Simulation summary

At the r2SCAN level, P21/c Hf0.5Zr0.5O2 with 6.25% of the cations replaced by Pr, charge-balanced by O vacancies at 1.56% site concentration (stress-free, one quasi-random Hf15Zr15Pr2O63 cell) (remark: not checked against measurements) shows an energy relative to the polar Pca21 phase of -31.6 meV per formula unit.
According to HSE06, a La substitutional on Hf adjacent to a La substitutional on Zr (La_{Hf}–La_{Zr}) in ordered Hf0.5Zr0.5O2 [Pc] (an ordered alloy, in its lowest form at each charge) (remark: not checked against measurements) has a lowest principal value of the elastic dipole (positive if it expands the crystal) (charge 0) of 30.8 eV, a middle principal value of the elastic dipole (positive if it expands the crystal) (charge 0) of 40.8 eV and a highest principal value of the elastic dipole (positive if it expands the crystal) (charge 0) of 47.7 eV.
At the PBEsol on rescaled r2SCAN geometries level, vacancy-trapped iodine in Al [Fm-3m] (I next to 12 Al) (remark: not checked against measurements; the small cell strains the interstitial, raising its energy) shows a binding energy of interstitial I to the vacancy (positive if they attract, without zero-point energy) of 3.60 eV and a binding energy of interstitial I to the vacancy (positive if they attract, with zero-point energy from r2SCAN) of 3.60 eV.
At the LAK on r2SCAN geometries level, Zn-doped InAlP2 (P-4m2, 6.25% of Al sites substituted, 6.8×10²⁰ cm⁻³) (ordered alloy, periodic array of neutral dopants, at the undoped r2SCAN lattice, no spin-orbit coupling) (remark: not checked against measurements) shows a number of free holes per dopant of 1.
At the r2SCAN+rVV10 level, a vacuum-separated HfO2 (101) slab containing 8 cation planes and constructed from the non-centrosymmetric orthorhombic structure (space group Pca2_1) (polar axis c, with 3 NH3 taken up on each face per 36 Å² cell) (remark: not checked against measurements; includes the effect of the field from its faces' net charge; the bare film is only metastable; it may have no barrier to the lower form; only metastable) shows an energy change from the bare film (per NH3 taken up, negative if favorable) of -1.217 eV.
At the r2SCAN level, an O atom (bonded to 1 In and 2 Ga; 3.44 Å from the defect) at an O vacancy holding one H (charge +1; as H on metal; the missing O was bonded to 3 In; nearest metals In at 2.0 Å, In at 2.1 Å, In at 2.4 Å, Ga at 3.1 Å and Zn at 3.3 Å) in amorphous indium gallium zinc oxide with an atomic ratio of In:Ga:Zn = 2:3:1 (remark: such values missed their lab check; a learned potential made the glass) shows a quadrupole coupling C_Q of ¹⁷O of 4.24 MHz and a field-gradient asymmetry η of 0.82.
According to PBEsol (partly with r2SCAN force constants) + T-matrix, a Fe interstitial defect (Fe_{i}) in wurtzite AlN [P63mc] (charge +3, 1 unpaired electron) (remark: not checked against measurements; the defect's scattering is probably a little low; a charged defect's resonance can depend on the cell's size; leaves out scattering by the defect's spin or reorientation) has a lowest resonant phonon-scattering frequency (sharp or broad, from the scattering phase shifts) of 5.2 THz.
At the PBEsol + non-self-consistent spin-orbit coupling on rescaled r2SCAN geometries level, a freestanding (101) thin film (t = 0.44 nm) of Al3Zr intermetallic [I4/mmm] (D023 structure, 9 atomic layers, both faces Al-terminated and cut 0.49 Å above the next Al layer) (remark: the relaxation wasn't fully converged; functionals differ widely on its moments) shows a density of states at the Fermi level of 1.06 states/(eV atom).
At the RPBE level, Zr diffusion along the coincidence interface of Mo(001) with TiN(001) (matched at 8:9 surface cells, rotated by 45°, TiN strained by -0.7% and -0.7%) (remark: the same calculation in r2SCAN missed its lab check; an idealized interface) shows an activation energy including any defect formation (along [010]) of 3.08 eV, an activation energy including any defect formation (along [-100]) of 3.08 eV, an activation energy in the easiest direction minus the bulk's of -0.82 eV and an activation energy in the easiest direction minus the bulk's, plus the segregation energy of -2.23 eV.
According to r2SCAN+rVV10, the band of the symmetric C-H stretch of CH3 bonded to C (6 modes per cell) at the reacting site after the step Si-H* + Mo(NtBu)2(NMe2)2 → Si-Mo(NtBu)2(NMe2)* + HNMe2 on Si(100)-(2×1):H with one H bonded to each Si of every dimer (1.2 nm² cell) (remark: the product may have lower forms) has a mean length of the stretching bonds of 1.093 Å and a Cartesian force constant between the bond's two atoms (along the bond) of 29.7 eV/Å².
At the HSE06 on r2SCAN geometries level, an O atom (bonded to 1 In and 2 Ga; 3.21 Å from the defect) at an O vacancy (charge +2; the missing O was bonded to 2 Ga; nearest metals Ga at 2.2 Å, Ga at 2.7 Å, Ga at 2.9 Å, In at 3.4 Å and In at 3.5 Å) in a-In-Ga-O (cation ratio In:Ga = 1:2) (remark: such values missed their lab check; a learned potential made the glass) shows a quadrupole coupling C_Q of ¹⁷O of 5.80 MHz.
According to r2SCAN ΔSCF on r2SCAN+rVV10 geometries, an F atom (bonded to C; accepting an H bond from O; one of 2 alike) of intact adsorbed CF2 on hydroxylated MgO(111) (13.1 bridging OH/nm²) (coverage 1.09 per nm²) (remark: not checked against measurements; at best metastable, as a reacted form is lower) has a core-level F 1s binding-energy shift (relative to F bonded to C in gaseous CF2) of -6.58 eV, an initial-state part of the F 1s shift (relative to F bonded to C in gaseous CF2) of -4.82 eV and a final-state (screening) part of the F 1s shift (relative to F bonded to C in gaseous CF2) of -1.76 eV.
According to LC-ωPBE-D3(BJ)/SMD//B3LYP-D4, HBr-mediated In–Sb bond scission in the InSb model cluster In(OH)2(H2O)-SbH2 in water (3 further explicit waters, etchant at 1 mol/L, its parts already together, a path on which the metal first binds the new group) (remark: this method missed its lab check; includes the metal's uptake of water; the metal may hold too few waters) has a Gibbs energy of the reactant complex relative to the separated reactants (25 °C) of -53.5 kJ/mol, a Gibbs energy of the first intermediate relative to the separated reactants (with the bond whole and a new group other than water on the metal, 25 °C) of -75.3 kJ/mol, a Gibbs energy of the second transition state relative to the separated reactants (H transfer, 25 °C) of 41.8 kJ/mol, a Gibbs energy of the second intermediate relative to the separated reactants (with the bond whole and a new group other than water on the metal, 25 °C) of -7.8 kJ/mol, a Gibbs energy of the third transition state relative to the separated reactants (In-Sb breaks, 25 °C) of 9.4 kJ/mol and a Gibbs energy of the product complex relative to the separated reactants (25 °C) of -18.9 kJ/mol.
At the r2SCAN+rVV10//rev-vdW-DF2 level, SiHCl2 adsorbed on Si-terminated tetragonal WSi2(112) precovered with 4.8 CH3 per nm² (1.24 nm² cell) (remark: the same calculation in rev-vdW-DF2 missed its lab check on clean surfaces; the surface itself rearranges; the layer rearranges into a higher form than its reference, and a lower one may exist) shows a formation energy (against HCl(g), SiH4(g) and H2(g)) of -1.90 eV.
At the dielectric-dependent r2SCAN hybrid on r2SCAN geometries level, B on Si's site at the Si core of the Lomer edge dislocation in SiC [F-43m] (Burgers vector 1/2⟨110⟩, line along ⟨110⟩, glide plane (001), core structure: 5/7 ring, one defect per 12.3 Å of line) (remark: the same calculation in r2SCAN missed its lab check in Si; the crystal between the cell's cores is strongly sheared) shows a binding energy to the dislocation (positive if they attract, Fermi level at mid-gap, charge +1 at the core and -1 in the bulk) of 1.20 eV.
At the PBEsol + non-self-consistent spin-orbit coupling on rescaled r2SCAN geometries level, the platinum silicide Pt2Si [I4/mmm] (remark: not checked against measurements) shows a bulk ballistic conductance per area at 300 K (along [1-10]) of 0.515 ×10¹⁵ S/m².